Calculated properties

MS-B86bl run on PdSnSe4, neutral Se-on-Sn antisite in a sheet, 36-atom cell finished: ionization potential (IP) = 5.7 eV
r²SCAN run on monoclinic PtSSe in C2/m, No. 12, 2D form, thickness of 4 layers finished: ionization potential (IP) = 5.5 eV
r²SCAN run on rhombohedral CaGeO3 in R-3, No. 148, (11-20) facet, 10.3 Å slab finished: ionization potential (IP) = 6.5 eV
GGA-PBEsol run on monoclinic BiCuMnSe3 in P21/m, No. 11, (010) facet, 7.9 Å slab (remark: not the ground state) finished: ionization potential (IP) = 4.8 eV
r²SCAN run on Hf2S3Te, 2D form finished: ionization potential (IP) = 5.2 eV
HISS run on O2RbSc, thin (110)-oriented layer, thickness ≈ 10 Å, indices referred to the ordered cell, K substituted for the outermost Rb finished: ionization potential (IP) = 5.9 eV
SCAN+rVV10 run on rhombohedral Bi2PbPo4 in R-3m, No. 166, 2D form, thickness of 2 layers finished: ionization potential (IP) = 4.8 eV
HSE06 run on monoclinic Cl2Cs2F4Ti in C2/m, No. 12, (010) facet, 13.7 Å slab finished: ionization potential (IP) = 8.2 eV
r²SCAN run on tetragonal BaCa3Pd in I4mm, No. 107, (100) facet, 5.7 Å slab finished: ionization potential (IP) = 2.4 eV
r²SCAN run on orthorhombic Ca3Ge2Sr in Pmc21, No. 26, (110) facet, 8.5 Å slab finished: ionization potential (IP) = 2.5 eV
LDA run on low-temperature CrI3, 2D form, thickness of 2 layers finished: ionization potential (IP) = 5.9 eV
GGA-PBEsol run on trigonal F6InMoZn in P312, No. 149, (11-20) facet, 8.2 Å slab finished: ionization potential (IP) = 4.6 eV